Calculated properties

Crystal & System & Method & Remark & G0W0 electron affinity of the most stable surface [eV] & E_vac − E_VBM (G0W0, lowest-energy surface) [eV] \\
\hline
fresnoite (Ba₂TiSi₂O₈) & (100) facet & G0W0 from r2SCAN, with the vacuum from r2SCAN & a learned potential puts a cut that couldn't be used 0.09 J/m² lower & 1.02 & 8.09 \\